Calculations on the 48 In atoms in amorphous In-Zn oxide (In:Zn = 2:1) (defect-free, quenched sample 8) with r2SCAN with semicore states (remark: such values missed their lab check, which had only other elements; a learned potential made the glass) yield an average absolute nuclear quadrupole coupling constant C_Q of ¹¹⁵In across all sites of 214 MHz, an average magnitude of C_Q(¹¹⁵In) for the 3 In atoms bonded to 4 O of 294 MHz, an average magnitude of C_Q(¹¹⁵In) for the 22 In atoms bonded to 5 O of 231 MHz and an average magnitude of C_Q(¹¹⁵In) for the 23 In atoms bonded to 6 O of 187 MHz.
With LAK on r2SCAN geometries, we obtain for the 60 In atoms in amorphous phase of In-Ga-Zn-O with 10:1:1 cation stoichiometry (defect-free, quenched sample 7) (remark: such values missed their lab check, which had only other elements; a learned potential made the glass) an average absolute nuclear quadrupole coupling constant C_Q of ¹¹⁵In across all sites of 211 MHz, an average magnitude of C_Q(¹¹⁵In) for the 31 In atoms bonded to 5 O of 214 MHz and an average magnitude of C_Q(¹¹⁵In) for the 29 In atoms bonded to 6 O of 208 MHz.